Computed values

Hf7C3 [No. 166], Y dopant on a Hf site (Y_Hf) (site 4 of 4), 1 of 28 replaced
functional: r2SCAN+SOC
DOS near EF (about ±0.4 eV): 0.550 states/eV per atom

La4BiAs2 [P21/m]
functional: r²SCAN
DOS near EF (about ±0.4 eV): 0.745 states/eV per atom

Ti8CN4 [No. 166], neutral missing N atom (v_N) (site 2 of 2), cell size N_atoms = 26
functional: r²SCAN
DOS near EF (about ±0.4 eV): 0.588 states/eV per atom

Ta5W [No. 65]
functional: TM
DOS near EF (about ±0.4 eV): 1.109 states/eV per atom

Pd3Au8 [No. 12]
functional: PBEsol
DOS near EF (about ±0.4 eV): 0.330 states/eV per atom

MgCuSb [Pnma], Sn substituting for Sb, 1 in 16
functional: r2SCAN+D3(BJ)-ATM+SOC
DOS near EF (about ±0.4 eV): 0.134 states/eV per atom

TaPt3S4Se4 [No. 156], neutral missing Se atom (v_Se) (site 4 of 4), cell size N_atoms = 36
functional: rVV10
DOS near EF (about ±0.4 eV): 0.356 states/eV per atom

WMoRu3Co3 [No. 187]
functional: r2SCAN+rVV10
DOS near EF (about ±0.4 eV): 0.810 states/eV per atom